When La6SnAs2Se3 [#12] is calculated with r²SCAN+rVV10, the shortest La–As distance is 3.03 Å, the shortest La–Se distance is 3.07 Å and the shortest La–Sn distance is 3.14 Å.